Calculated properties

| formula | symmetry | functional | remark | formation energy per atom [eV atom⁻¹] |
|---|---|---|---|---|
| monoclinic TlAlSSe | Pm, no. 6 | vdW-DF2 | - | -0.58 |
| tetragonal Al2AsSb | P-4m2, no. 115 | DFT (PBEsol) | - | -0.25 |
| Mg2Bi3As | C2 | DFT (PBEsol) | - | -0.11 |
| orthorhombic ScZr2AgCu2Al3 | Amm2, no. 38 | SCAN+rVV10 | - | -0.50 |
| monoclinic YAgSe2 | C2/m, no. 12 | DFT (LDA) | - | -1.21 |
| CaNb2Ir2 | I4/mmm | MACE-MPA-0 (machine-learned potential) | - | -0.46 |
| tetragonal Ti3BC3 | P4/mmm, no. 123 | DFT (PBEsol) | - | -0.79 |
| rhombohedral Sn7S5Se2 | R-3m, no. 166 | r2SCAN+SOC | - | -0.40 |
| rhombohedral LaSc2N | R-3m, no. 166 | rev-vdW-DF2 | - | -0.95 |
| monoclinic Ba2CN2Cl2 | C2/m, no. 12 | SG4 | - | -1.57 |
| orthorhombic GaAl3As3Sb | Amm2, no. 38 | DFT (PBEsol) | - | -0.29 |
| Sc2HfNbO | P4/mmm | hybrid DFT (HSE06) | doubtful: it includes the strain energy of another functional's geometry | -1.11 |
| I4Br3F | Imm2 | rVV10 | - | -0.65 |
| rhombohedral C2GeSi7 | R3m, no. 160 | DFT (r2SCAN) | - | 0.30 |
| tetragonal MgCd2Sn | P4/mmm, no. 123 | DFT (PBEsol) | - | -0.07 |
| monoclinic CdAlGaSe2Te2 | C2, no. 5 | OFR2 | - | -0.60 |
| orthorhombic Mg5CdO6 | Amm2, no. 38 | BLYP+D3(BJ) | - | -2.74 |
| TaPbP | P4/nmm | SG4 | - | 0.35 |
| CsTlIn2I4 | P2/m | BLYP | - | -0.96 |
| trigonal SrCaAu2Zn2 | P-3m1, no. 164 | DFT (r2SCAN) | - | -0.63 |
| tetragonal K4GaBr5 | I4, no. 79 | rev-vdW-DF2 | doubtful: it includes the strain energy of another functional's geometry | -1.72 |
| monoclinic BaPbMgO2Br2 | Cm, no. 8 | DFT (r2SCAN) | - | -2.19 |
| orthorhombic V5Cu | Cmmm, no. 65 | r2SCAN+SOC | - | 0.07 |
| monoclinic La5YCl6 | Cm, no. 8 | DFT (LDA) | doubtful: it includes the strain energy of another functional's geometry | -1.58 |
| MgGeP2O8 | C2/m | DFT (PBEsol) | - | -2.30 |
| InGaAl4P2Sb4 | Cm | DFT (r2SCAN) | - | -0.34 |
| trigonal TiTaCN | P31m, no. 157 | SOGGA | doubtful: it includes the strain energy of another functional's geometry | -0.77 |
| orthorhombic KAuSe | Pnma, no. 62 | r2SCAN+SOC | - | -0.82 |
| chalcopyrite MgGeP2 | - | DFT (r2SCAN) | - | -0.40 |
| Cd2Hg2STe3 | Pmm2 | DFT (LDA) | doubtful: it includes the strain energy of another functional's geometry | -0.27 |
| kesterite Cu2ZnGeS4 | - | r2SCAN+rVV10 | - | -0.62 |
| tetragonal Ti4CoPd | P4/mmm, no. 123 | MACE-MPA-0 (machine-learned potential) | - | -0.37 |